Formula & Case & Functional & Result \\
\hline
gas-phase abstraction ScCp2Cl + CH3 → ScCp2 + CH3Cl & - & ωB97X-D3(BJ) & Δ‡S at 298 K and 1 bar (doublet PES, referenced to separated reactants) -140.7 J/(mol K); zero-point energy correction to the activation enthalpy from separated reactants (doublet pathway) 11.5 kJ/mol \\
gas-phase oxidative addition IrCp + NH3 → IrH(NH2)Cp & - & ωB97X-D3(BJ) & transition-state entropy relative to the separated reactants at 298 K and 1 bar for the triplet pathway -152.5 J/(mol K); ΔZPE‡ relative to separated reactants (triplet path) -3.1 kJ/mol \\
the gas-phase protolysis BBrF2 + HF → BF3 + HBr & - & ωB97X-D3(BJ) & entropy of activation at 298 K and 1 bar (singlet pathway, from separated reactants) -143.3 J/(mol K); ZPE correction to the singlet barrier height measured from the isolated reactants -3.0 kJ/mol \\
gas-phase reaction SiH(CH3)3 + CH3SH → Si(CH3)3(SCH3) + H2 & - & ωB97X-D3(BJ) & entropy of activation at 298 K and 1 bar (singlet pathway, from separated reactants) -161.0 J/(mol K); ZPE correction to the singlet barrier height measured from the isolated reactants -4.1 kJ/mol \\
gas-phase reaction SiH3N(CH3)2 + H2O2 → SiH2(N(CH3)2)(OOH) + H2 & - & ωB97X-D3(BJ) & entropy of activation at 298 K and 1 bar (singlet pathway, from separated reactants) -164.2 J/(mol K); ZPE correction to the singlet barrier height measured from the isolated reactants -5.4 kJ/mol \\
gas-phase ligand exchange Rh(hfac)(CO)2 + SiH(CH3)3 → RhH(CO)2 + Si(CH3)3(OC(CF3)(CHC(CF3)(O))) & hfac: hexafluoroacetylacetonate & ωB97X-D3(BJ) & entropy of activation at 298 K and 1 bar (singlet pathway, from separated reactants) -173.8 J/(mol K); ZPE correction to the singlet barrier height measured from the isolated reactants 1.5 kJ/mol \\
the gas-phase addition Nb((CH3)3CN)(N(CH3)2)3 + Si2H6 → Nb(SiH3NC(CH3)3)(N(CH3)2)3(SiH3) & - & ωB97X-D3(BJ) & entropy of activation at 298 K and 1 bar (singlet pathway, from separated reactants) -208.1 J/(mol K); ZPE correction to the singlet barrier height measured from the isolated reactants 12.5 kJ/mol \\
gas-phase ligand-exchange reaction ReF6 + Zn(C2H5)2 → Re(C2H5)F5 + Zn(C2H5)F & - & ωB97X-D3(BJ) & Δ‡S at 298 K and 1 bar (doublet PES, referenced to separated reactants) -183.8 J/(mol K); zero-point energy correction to the activation enthalpy from separated reactants (doublet pathway) 7.2 kJ/mol \\
gas-phase ligand-exchange reaction WO(CH3)F3 + Al(CH3)3 → WO(CH3)2F2 + Al(CH3)2F & - & ωB97X-D3(BJ) (ωB97X-V for some structures) & entropy of activation at 298 K and 1 bar (singlet pathway, from separated reactants) -194.7 J/(mol K); ZPE correction to the singlet barrier height measured from the isolated reactants 7.1 kJ/mol \\
the gas-phase protolysis In(CH3)3 + H2O2 → In(CH3)2(OOH) + CH4 & - & ωB97X-D3(BJ) & entropy of activation at 298 K and 1 bar (singlet pathway, from separated reactants) -159.4 J/(mol K); ZPE correction to the singlet barrier height measured from the isolated reactants -4.4 kJ/mol \\
the gas-phase ligand exchange SiH3N(CH3)2 + SiCl(CH3)3 → SiH2ClN(CH3)2 + SiH(CH3)3 & - & ωB97X-D3(BJ) & entropy of activation at 298 K and 1 bar (singlet pathway, from separated reactants) -177.6 J/(mol K); ZPE correction to the singlet barrier height measured from the isolated reactants 6.4 kJ/mol \\
the gas-phase oxidative addition Cu(acac) + CH3CH2I → Cu(C2H5)(acac)I & acac: acetylacetonate & ωB97X-D3(BJ) & entropy of activation at 298 K and 1 bar (singlet pathway, from separated reactants) -165.4 J/(mol K); ZPE correction to the singlet barrier height measured from the isolated reactants -0.3 kJ/mol \\
gas-phase protolysis MoCp2Cl2 + HCOOH → Mo(HCOO)CpCl2 + CpH & - & ωB97X-D3(BJ) & transition-state entropy relative to the separated reactants at 298 K and 1 bar for the triplet pathway -161.7 J/(mol K); ΔZPE‡ relative to separated reactants (triplet path) -17.3 kJ/mol \\
gas-phase abstraction Ti(N(CH3)2)2Cl2 + O → Ti(CH3NCH2)(N(CH3)2)Cl2 + OH & - & ωB97X-D3(BJ) & transition-state entropy relative to the separated reactants at 298 K and 1 bar for the triplet pathway -127.8 J/(mol K); ΔZPE‡ relative to separated reactants (triplet path) -13.3 kJ/mol \\
the gas-phase ligand exchange SiF(CH3)3 + Al(CH3)3 → Si(CH3)4 + Al(CH3)2F & - & ωB97X-D3(BJ) & entropy of activation at 298 K and 1 bar (singlet pathway, from separated reactants) -181.0 J/(mol K); ZPE correction to the singlet barrier height measured from the isolated reactants 9.5 kJ/mol \\
gas-phase abstraction Rh(C2H4)2(acac) + NH2 → Rh(CH3C(O)CHC(CH2)O)(C2H4)2 + NH3 & acac: acetylacetonate & ωB97X-D3(BJ) & Δ‡S at 298 K and 1 bar (doublet PES, referenced to separated reactants) -133.3 J/(mol K); zero-point energy correction to the activation enthalpy from separated reactants (doublet pathway) -2.2 kJ/mol \\
gas-phase reaction Ru(dmpd)2 + C6H5OH → Ru(OC6H5)(dmpd) + Hdmpd & second reactant: a molecular model of a phenolic hydroxyl; surface modeled: an oxidised carbon mask, or a resist; Hdmpd: 2,4-dimethyl-1,3-pentadiene, dmpd: 2,4-dimethylpentadienyl & ωB97X-D3(BJ) & entropy of activation at 298 K and 1 bar (singlet pathway, from separated reactants) -187.4 J/(mol K); ZPE correction to the singlet barrier height measured from the isolated reactants -10.8 kJ/mol \\
the gas-phase reaction MoOCl4 + Si(CH3)(OSiH3)3 → Mo(OSi(OSiH3)3)(CH3)Cl4 & second reactant: a molecular model of a methyl; surface modeled: a low-k organosilicate & ωB97X-D3(BJ) (ωB97X-V for some structures) & entropy of activation at 298 K and 1 bar (singlet pathway, from separated reactants) -199.8 J/(mol K); ZPE correction to the singlet barrier height measured from the isolated reactants 0.3 kJ/mol \\
gas-phase protolysis Cu(dmap)2 + HN(CH3)2 → Cu(N(CH3)2)(dmap) + Hdmap & Hdmap: 1-dimethylamino-2-propanol, dmap: 1-dimethylamino-2-propoxide & ωB97X-D3(BJ) & Δ‡S at 298 K and 1 bar (doublet PES, referenced to separated reactants) -182.7 J/(mol K); zero-point energy correction to the activation enthalpy from separated reactants (doublet pathway) -7.2 kJ/mol \\
gas-phase oxidative addition Rh(C2H4)2(acac) + Si2H6 -> Rh(C2H4)2(SiH3)2(acac) (acac = acetylacetonate) & acac: acetylacetonate & ωB97X-D3(BJ) & entropy of activation at 298 K and 1 bar (singlet pathway, from separated reactants) -176.8 J/(mol K); ZPE correction to the singlet barrier height measured from the isolated reactants 8.7 kJ/mol \\
the gas-phase insertion SiH2I2 + SiHCl → SiH2ISiHClI & - & ωB97X-D3(BJ) & entropy of activation at 298 K and 1 bar (singlet pathway, from separated reactants) -167.3 J/(mol K); ZPE correction to the singlet barrier height measured from the isolated reactants 5.5 kJ/mol \\
the gas-phase silylation Ti(CH3)Cl3 + SiH2Cl2 → Ti(SiHCl2)(CH3)Cl2 + HCl & - & ωB97X-D3(BJ) & entropy of activation at 298 K and 1 bar (singlet pathway, from separated reactants) -172.4 J/(mol K); ZPE correction to the singlet barrier height measured from the isolated reactants -1.3 kJ/mol \\
gas-phase protolysis Sc(Me-amd)3 + H2O2 → Sc(Me-amd)2(OOH) + HMe-amd & HMe-amd: N,N'-dimethylacetamidine, Me-amd: N,N'-dimethylacetamidinate & ωB97X-D3(BJ) & entropy of activation at 298 K and 1 bar (singlet pathway, from separated reactants) -199.8 J/(mol K); ZPE correction to the singlet barrier height measured from the isolated reactants 1.5 kJ/mol \\
gas-phase protolytic release of cyclopentadiene from CpTa(CO)4 by CH3OH, leaving Ta(CH3O)(CO)4 & - & ωB97X-D3(BJ) & entropy of activation at 298 K and 1 bar (singlet pathway, from separated reactants) -163.9 J/(mol K); ZPE correction to the singlet barrier height measured from the isolated reactants -10.5 kJ/mol \\